Computed values

According to DFT (PBEsol), the band of the Si-H stretch of SiH bonded to three Si (2 modes per cell) at the reacting site before the step BH3(g) + H* → BH2* + H2(g) (at a surface Si atom) on H-covered Si(001)-2×1 (2.4 nm² cell) (remark: not checked against measurements) has an IR band intensity per simulation cell (electric field along the surface normal) of 27 km/mol.
At the rev-vdW-DF2 level, the band of the Si-O stretch of O bonded to Hf and Si (mixed with the Si-O stretch of OH bonded to Si; motion of the slab's own bonds; the higher in wavenumber of 2 such; one mode per cell) at the reacting site after the step O-H* + O-Hf(C5H5)(NMe2)2* → (O)2Hf(C5H5)(NMe2)* + HNMe2 (earlier: HfCp(NMe2)3 binds at O-H and loses NMe2 as HNMe2) on amorphous SiO2 with 4.1 OH per nm² (1.5 nm² cell) (remark: not checked against measurements; one small patch, and a learned potential made the glass; the product may have lower forms) shows an IR band intensity per simulation cell (electric field along the surface normal) of 440 km/mol.
At the DFT (PBEsol) level, the band of the scissor of CH2 bonded to C and N (mixed with the umbrella of CH3 bonded to N; the lower in wavenumber of 2 such; one mode per cell) at the reacting site after the step Hf(NEtMe)4 → Hf(NEtMe)3* + NEtMe* on bare β-Si3N4(0001) (1.5 nm² cell) (remark: not checked against measurements; the product may have lower forms; rough, from few k-points) shows an IR intensity per cell summed over both in-plane directions of 0.7 km/mol.
According to rev-vdW-DF2, the band of the Hf-O stretch of OH bonded to Hf (mixed with the torsion of OH bonded to Hf; one mode per cell) at the reacting site after the step (O)2HfCl2* + H2O → (O)2HfCl(OH)* + HCl (earlier: HfCl4 binds at O-H and loses Cl as HCl, then the grafted group loses Cl as HCl to another O-H) on hydroxylated m-HfO₂(1̄11) (2.3 terminal OH and 2.3 μ-OH per nm²) (1.3 nm² cell) (remark: not checked against measurements; the product may have lower forms) has an IR band intensity per simulation cell (electric field along the surface normal) of 1.4 km/mol.
According to DFT (PBEsol), the band of the bend of OH bonded to two Al (the higher in wavenumber of 2 such; one mode per cell) at the reacting site before the step O-H* + SiH2Cl2 → O-SiH2Cl* + HCl on hydroxylated α-Al2O3(0001), with 15.3 bridging OH per nm² (1.4 nm² cell) (remark: not checked against measurements; rough, from few k-points) has an IR intensity per cell summed over both in-plane directions of 54 km/mol.
At the DFT (PBEsol) level, the band of the O-H stretch of weakly hydrogen-bonded OH bonded to Al (6 modes per cell) on AlN(101̄0) surface with each top-layer Al capped by one OH and each top-layer N by one H (0.9 nm² cell) (remark: not checked against measurements) shows an IR band intensity per simulation cell (electric field along the surface normal) of 76 km/mol.
According to r2SCAN+rVV10, the band of the scissor of CH2 bonded to C and S (one mode per cell) at the reacting site after the step EtSH → SEt* + H* (EtSH dissociates at a bond to H) on pristine Co(0001) (0.8 nm² cell) (remark: not checked against measurements; the product may have lower forms) has an IR band intensity per simulation cell (electric field along the surface normal) of 0.0 km/mol.
According to r2SCAN+rVV10, the band of the scissor of PH2 bonded to Ge (one mode per cell) at the reacting site after the step PH3(g) → PH2* + H* (at two bonded surface atoms (bare Ge and bare Ge)) on H/Ge(110) (H-capped everywhere but the reacting site) (1.4 nm² cell) (remark: not checked against measurements; this method's intensities are noisy on Si and Ge, and weak ones by twofold or more; the product may have lower forms) has an IR band intensity per simulation cell (electric field along the surface normal) of 0.0 km/mol.